First-principles data

An In atom (bonded to 6 O at 2.13 to 2.42 Å) in InGaZnO4 quenched into the amorphous state at 3 K ps⁻¹ (defect-free, quenched sample 7) was studied in r2SCAN with semicore states (remark: such values missed their lab check, which had only other elements; a learned potential made the glass), where its quadrupole coupling C_Q of ¹¹⁵In equals 207 MHz.